cubic AlIr [Pm-3m, cubic], substitutional Zr on the Ir sublattice at an anti-phase boundary on (110), displacement vector 1/2[1-11], after lateral displacement from the ideal structure | r²SCAN (remark: not checked against measurements) | E_seg at the site nearest the fault plane, negative for binding -1.661 eV
cubic ruthenium aluminide (RuAl) [Pm-3m, cubic], substitutional Ga on the Al sublattice at an anti-phase boundary on (110), displacement vector 1/2[1-11], after lateral displacement from the ideal structure | RPBE on r2SCAN geometries (remark: not checked against measurements) | E_seg at the site nearest the fault plane, negative for binding -0.081 eV
NiAl [Pm-3m], Ta on Al's site at the antiphase boundary on (112), with a shift of 1/2[11-1] | PBEsol on r2SCAN geometries (remark: not checked against measurements) | E_seg at the site nearest the fault plane, negative for binding -0.332 eV
cubic tantalum (Ta) [Im-3m, cubic], Ru substituting for Ta at the unstable stacking fault for 1/2[1-11] slip on (110) | RPBE on r2SCAN geometries (remark: not checked against measurements) | E_seg at the site nearest the fault plane, negative for binding 0.232 eV | ΔE_seg (most favorable site near the fault, negative = segregation favored) 0.015 eV
hexagonal gallium nitride (GaN) [P63mc, hexagonal], O_N at the (10-10) IDB* inversion domain boundary, charge state +1 | PBEsol on r2SCAN geometries (remark: not checked against measurements) | E_seg at the site nearest the fault plane, negative for binding -0.189 eV
cubic gallium phosphide (GaP) [F-43m, cubic], C substituting for P at an intrinsic stacking fault (ISF) on (111), charge state -1 | HSE06 on r2SCAN geometries (VASP) (remark: not checked against measurements; uncertain by about 0.005 eV from the potential step across the fault) | dopant segregation energy at the site closest to the fault plane, taken from the side of the polar fault with the lower dopant energy, negative values meaning segregation is favored 0.044 eV | dopant segregation energy at the most favorable site near the fault, taken from the side of the polar fault with the lower dopant energy, negative values meaning segregation is favored 0.004 eV
Cu [Fm-3m], interstitial He at the coherent twin boundary on (111) | r²SCAN (remark: not checked against measurements) | segregation energy at the lowest-energy site in the fault (negative = bound) -0.036 eV
cubic gallium antimonide (GaSb) [F-43m, cubic], P substituting for Sb at an intrinsic stacking fault (ISF) on (111), charge state 0 | PBEsol on r2SCAN geometries (remark: not checked against measurements) | E_seg at the site nearest the fault plane, negative for binding 0.022 eV | ΔE_seg (most favorable site near the fault, negative = segregation favored) 0.002 eV